compound; space group; case; functional; surface energy of the most stable (110) termination in the Al-rich limit [J/m2]
MoAl12; Im-3; face: (1 1 0), rich: Al; r2SCAN; 1.16